Simulation summary

transition-state theory on HSE06-D3(BJ)//r2SCAN+rVV10 run on a-Si3N4 slab terminated by NH2 (4.3 nm⁻²) and NH (4.3 nm⁻²), MoCl5 adsorbed on a full inhibitor layer of methanesulfonic acid (bound by MeSO3H + NH2* → CH3SO3* + NH3; 3.4 per nm²), less one molecule per cell,, surface cell area 1.16 nm² (remark: not checked against measurements; one patch of a glass that a learned potential made; the slab has a lower form; with estimated vibrations) finished: Arrhenius activation energy of molecular desorption (400 °C) = 1.21 eV, log10 of the rate constant of molecular desorption in s⁻¹ (250 °C) = 7.4, log10 of the rate constant of molecular desorption in s⁻¹ (400 °C) = 10.0, log10 of the rate constant of molecular desorption in s⁻¹ (550 °C) = 11.7